r²SCAN gives SrNiGe (Pnma) a density of 5.38 g/cm³, an energy above competing phases of -32 meV/atom, a cohesive energy of 3.99 eV/atom and a states at Fermi level of 0.54 per eV per atom.

r²SCAN predicts that GdRb4Cs3O5 (P1) has a density of 4.74 g/cm³, an energy above competing phases of 12 meV/atom and a cohesive energy of 3.41 eV/atom.

r2SCAN+rVV10 predicts that Sc4O4SeS (P-6m2) has a volume of 13.8 Å³/atom.

r²SCAN predicts that Mo2Ni3Si (P63/mmc) has an energy of formation of -0.34 eV/atom.